When the point defect Hᵢ in ErScNi (Pm, No. 6) is calculated with r2SCAN meta-GGA, the E_bind (single H interstitial) is 0.92 eV and the ΔV_rel(H_i) is 1.8 Å^3.

When HfZr₃N₂ (P3̄m1, No. 164) is calculated with r2SCAN meta-GGA, the crystallographic density D_x is 8.24 g/cm³, the formation energy ΔE_cp relative to the most competing phases is 29 meV atom⁻¹, the cohesive energy E_c is 6.85 eV per atom and the D(E_F) is 0.68 per eV per atom.